## pristine hexagonal La2O3(0001), surface O atom (bonded to O and 4 La; 2.1 Å below the adsorbate-free surface's top heavy atom) beside reacted SF6 (split into F4S (on La) and 2 × F (on La)), at a coverage of 0.83/nm²
PBEsol ΔSCF on r²SCAN+rVV10 geometries results
remark: its lab check passed, but had no case like this; the substrate's O line converged slowly; other products may be lower; a little less sure, as it converged slowly
XPS chemical shift of O 1s from the substrate component: 2.93 eV

## monoclinic hafnium oxide [No. 14], pair made of Si substituting for Hf and Cu in an interstitial position (Si_Hf–Cu_i), charge +3, atom: O with 1 Cu at 1.82 Å, 1 Si at 1.86 Å and 2 Hf at 2.43 to 2.52 Å, 1.8 Å from the defect
PBEsol ΔSCF on r²SCAN geometries results
remark: such values missed their lab check; less sure, as charge may have moved towards the hole
O 1s binding energy shift with respect to the corresponding site in the pristine bulk: 1.60 eV
ΔEB(O 1s) relative to the perfect-crystal O site average: 1.36 eV

## amorphous SiO2 with an amorphous HfO2 overlayer, O atom (bonded to 1 Si at 1.59 Å and 1 Hf at 2.02 Å with an angle of 160°; 5.0 Å from the defect's centre; 0.2 Å into the amorphous SiO2 from the interface) at interstitial O (charge -2; 1.4 Å into the amorphous SiO2 from the interface) in a stack
PBEsol ΔSCF on HSE06 geometries results
remark: atoms' shifts narrowly missed their lab check; one small model of the interface; includes a wider rearrangement of the stack; a lower structure may be missing
ΔBE (O 1s, same atom, with defect minus without): -0.34 eV
initial-state component of the O 1s CLS vs. the same atom in the defect-free cell: -0.38 eV
ΔEB^final(O 1s), screening term only, vs. the same atom without the defect: 0.04 eV